Computed values

- cesium lithium osmium oxide (CsLiOsO4) (space group I-4): SCAN+rVV10 computed E_g 1.1 eV
- Zn2Cd4SeS3Te2 (space group C2): Stillinger-Weber (force field) polycrystalline transverse sound velocity 2.238 km s⁻¹, Debye temperature Θ_D from the average sound velocity 250.6 K